Formula, Functional, Remark, Formation energy E_f [eV]
threefold vacancy in HfO2 at Δμ(O) = −3.7 eV, HSE06, Fermi level 2 eV below the conduction edge, 2.53